compound & space group & case & functional & remark & result \\
\hline
rhombohedral O₄PbSr₃ & R3m, No. 160 & (101̄1) surface plane & r²SCAN & may be polar & surface energy 0.54 J/m² \\
orthorhombic BiTe₃Y & Fddd, No. 70 & temperature: 600, bands: hse06, carriers: holes, doping: 19 & strained cells' stresses (r²SCAN) & - & longitudinal elastic constant cl (input to AMSET) 52 GPa \\
monoclinic Cu₃Hf₂NaO₆ & C2/m, No. 12 & temperature: 300 & Boltzmann equation in PET-MAD, on a structure that the potential relaxed and DFT didn't & - & average phonon thermal conductivity at 300 K from Boltzmann transport with an ML potential 6.43 W m⁻¹ K⁻¹; phonon thermal conductivity in the direction of highest conductivity at 300 K from Boltzmann transport calculations with an ML potential 9.77 W m⁻¹ K⁻¹; phonon thermal conductivity κph in the direction where it is lowest, from the Boltzmann equation with an ML potential at 300 K 3.99 W m⁻¹ K⁻¹; MLIP-based Boltzmann-transport lattice thermal conductivity anisotropy (highest/lowest direction) at 300 K 2.45; average isotopically pure lattice thermal conductivity at 300 K (BTE, machine-learning potential) 6.47 W m⁻¹ K⁻¹; phonon ⟨Γ/ω⟩ at 300 K (MLIP, BTE) 2.02 % \\
trigonal GeNbTe₃ & P3m1, No. 156 & - & r²SCAN+D4 & the magnetic order is undecided & net spin moment 0.00 μB per atom \\
Cs2RbHf3Ge3SbO16 & Cc & - & r²SCANh & - & net spin moment 0.00 μB per atom \\
Mo3Te2Se4 & Cm & - & r²SCAN+rVV10 & - & G-modulus 29 GPa; Young's modulus E 70 GPa \\
trirutile Al₂O₆Te & - & gap: G0W0 & MPB, on r²SCAN with the gap of G0W0 from r²SCAN & - & minimum wavelength for anomalous GVD in a waveguide 501 nm \\
tetragonal Ag₂Pd₃Zn & P4/mmm, No. 123 & - & r²SCAN & - & E_f -0.27 eV per atom \\
cubic AlFeMnSc & F4̄3m, No. 216 & - & r²SCAN & - & G-modulus 78 GPa; Young's modulus E 185 GPa \\
orthorhombic O₅SiV₂ & Fddd, No. 70 & - & r²SCAN & - & net spin moment 0.00 μB per atom \\
rhombohedral GeS₄Sn₃ & R3, No. 146 & - & r²SCANh & - & low-frequency dielectric constant 14.8 \\
Ni9In7Se4 & R-3m & - & r²SCAN+rVV10 & - & density 8.22 g/cm3; E_hull (compound itself excluded from the hull) 14 meV/atom; crystal binding energy relative to isolated atoms 3.99 eV per atom; DOS at the Fermi level 0.56 per eV per atom \\